Simulation summary

compound, system, method, remark, quadrupole coupling C_Q of ¹¹⁵In [MHz], field-gradient asymmetry η
amorphous InGaZnO4 (a-InGaZnO4), "In atom (with a share of the trapped electrons; neighbours O at 2.09, 2.13 and 2.17 Å; nearest metal Ga at 2.73 Å; 1.41 Å from the defect) at an O vacancy (charge 0; the missing O was bonded to 2 In and 1 Ga; nearest metals In at 1.4 Å, Ga at 1.7 Å, In at 2.2 Å, Ga at 3.7 Å and Ga at 3.7 Å)", r2SCAN, "such values missed their lab check, which had only other elements; a learned potential made the glass", -197, 0.65